Calculated properties

Calculations on Cs3Pm3PaS8 [R-3m, no. 166] with hybrid DFT (HSE06) (remark: 4f levels left out) yield a calculated min. direct gap of 1.64 eV.
With r2SCAN+rVV10, we obtain for ZnSnSbP [I212121, no. 24] a calculated min. direct gap of 0.16 eV and a calculated band gap including spin-orbit coupling of 0.06 eV.